Calculated properties

[DD-r²SCANH] InAlO3 in Cmc2_1, orthorhombic: median energy of the optical transitions = 13.23 eV
[r²SCAN] Mn2Zn5Ga in Pbam, orthorhombic, point defect V_Mn^0, periodic cell with 32 atoms: mean outward shift of the defect site's first shell of neighbours = -0.033 Å, largest shift of a host atom = 0.059 Å
[r²SCAN] VIr3 in P63/mmc: lattice constant a = 5.425 Å, lattice constant c = 4.324 Å, density = 18.91 g/cm³, mean distance to the nearest neighbour = 2.665 Å, mean distance from V to its 12 nearest neighbours = 2.689 Å
[r²SCAN] Sc2IrO6 in P4_2/mnm, tetragonal, point defect F_i^0, periodic cell with 36 atoms: largest shift of a host atom = 0.411 Å
[GGA-PBEsol] In5As2Sb3 in C2/m, neutral Sb-on-In antisite (site 1 of 3), 30-atom cell, from the pure elements: defect formation energy = 0.14 eV
[HISS+SOC] Cs2GeBr6 in Fm-3m, cubic: computed band gap = 2.48 eV
[r²SCAN] (010) Ca3Pt4Si2 surface in C2/m, monoclinic, 8.5-Å-thick slab: surface energy = 1.16 J/m2
[EAM (force field)] (11-20) FePt2Au surface in R-3m, rhombohedral, 8.3-Å-thick slab: surface energy = 2.03 J/m2
[GGA-PBEsol] ScZr2Fe in P4mm, neutral Zr-on-Fe antisite, 32-atom cell: density of states within about 0.4 eV of the Fermi level = 1.135 states/eV per atom, spin polarisation near the Fermi level = 0.07 %, net spin moment of the cell = 0.632 μB, largest spin moment on one atom = 0.193 μB
[GGA-PBEsol] PuOBr in P4/nmm, (100) surface, 10.1 Å film (remark: doubtful): work function = 3.44 eV
[HSE] (11-20) Mg3Hf2 surface in R-3m, rhombohedral, 7.9-Å-thick slab (remark: doubtful: it includes the strain energy of another functional's geometry): surface energy = 1.35 J/m2
[rev-vdW-DF2] RuNiCu in P3m1, Ag substituting for Ru, 1 in 9: density of states within about 0.4 eV of the Fermi level = 1.165 states/eV per atom